compound & case & method & remark & result \\
\hline
RuO$_{4}$ on α-cristobalite SiO$_{2}$(101) with 4.9 Si-CH$_{3}$/nm² & coverage 0.61 per nm², intact & r²SCAN+rVV10 & at best metastable, as a reacted form is lower in r2SCAN+rVV10 & shortest nonbonded distance from Ru of the adsorbed species to H of the substrate surface 3.17 angstrom; largest adsorption-induced change in Ru-O bond length 0.002 angstrom \\
(2,4-dimethylpentadienyl)(ethylcyclopentadienyl)ruthenium adsorbed on TiN(111), with a full layer of O in the places of the next N, and H on one O in three & coverage 1.08 per nm², intact & r²SCAN+rVV10 & an idealized termination & shortest nonbonded distance from Ru of the adsorbed species to H of the substrate surface 2.65 angstrom; largest adsorption-induced change in Ru-C bond length -0.039 angstrom \\
(benzene)(1,3-cyclohexadiene)ruthenium adsorbed on Si0.5Ge0.5(100)-(2×1), with one H on each dimer atom & coverage 0.82 per nm², intact & r²SCAN+rVV10 & one random arrangement of the alloy; at best metastable, as a reacted form is lower in r2SCAN+rVV10 & shortest nonbonded distance from Ru of the adsorbed species to H of the substrate surface 3.21 angstrom; largest adsorption-induced change in Ru-C bond length 0.039 angstrom; largest change in C-C bond length on adsorption -0.015 angstrom \\
RuCp2 adsorbed on hydroxylated monoclinic HfO2(-111), with 2.3 terminal OH, 2.3 bridging OH and 2.3 H2O per nm² & coverage 0.76 per nm², intact & r²SCAN+rVV10 & - & shortest nonbonded distance from Ru of the adsorbed species to H of the substrate surface 2.61 angstrom; largest adsorption-induced change in Ru-C bond length 0.022 angstrom \\
RuO$_{4}$ on H-terminated 4H-SiC(0001), all top-layer Si dangling bonds capped by H & coverage 1.02 per nm², intact & r²SCAN+rVV10 & at best metastable, as a reacted form is lower in r2SCAN+rVV10 & shortest nonbonded distance from Ru of the adsorbed species to H of the substrate surface 3.23 angstrom; largest adsorption-induced change in Ru-O bond length 0.002 angstrom \\